ωB97M-V/SMD//B3LYP-D4 with no outer waters predicts that the aqueous conversion of [Ga(H3SiO4)(OH)(H2O)4]⁺ (octahedral, singlet, ligand bound by 1 O, protonated at O ×3) to [Ga(H3SiO4)(OH)(H2O)3]⁺ (trigonal bipyramidal, singlet, ligand bound by 1 O, protonated at O ×3) (balanced by liquid water; ligand, in any protonation state: silicate) (remark: not checked against measurements) has a standard-state Gibbs free energy change (25 °C) of 7.3 kJ mol⁻¹.
LC-ωPBE-D3(BJ)/SMD//B3LYP-D4 with no outer waters gives the aqueous conversion of [Zn(C4H4O6)(H2O)5] (octahedral, singlet, ligand bound by 1 carboxyl O, protonated at alcohol O ×2) to [Zn(C4H4O6)(H2O)4] (octahedral, singlet, ligand bound by 2 carboxyl O, protonated at alcohol O ×2) (balanced by liquid water; ligand, in any protonation state: L-tartrate) (remark: not checked against measurements) a standard-state Gibbs free energy change (25 °C) of 0.3 kJ mol⁻¹.
r2SCAN-D4/SMD//B3LYP-D4 with no outer waters predicts that the aqueous conversion of [Cu(C6H5N3)(H2O)2]⁺ (distorted T-shaped, singlet, ligand bound by 1 ring N, protonated at ring N) to [Cu(C6H5N3)(H2O)]⁺ (linear, singlet, ligand bound by 1 ring N, protonated at ring N) (balanced by liquid water; ligand, in any protonation state: benzotriazole) (remark: not checked against measurements) has a standard-state Gibbs free energy change (25 °C) of 7.0 kJ mol⁻¹.
ωB97M-V/SMD//B3LYP-D4 with no outer waters predicts that the aqueous conversion of [Cu(C2H3O3)(H2O)4]⁺ (octahedral, doublet, ligand bound by 1 alcohol OH and 1 carboxyl O, protonated at coordinated alcohol O) to [Cu(C2H3O3)(H2O)5]⁺ (octahedral, doublet, ligand bound by 1 carboxyl O, protonated at alcohol O) (balanced by liquid water; ligand, in any protonation state: glycolate) (remark: not checked against measurements) has a standard-state Gibbs free energy change (25 °C) of 4.1 kJ mol⁻¹.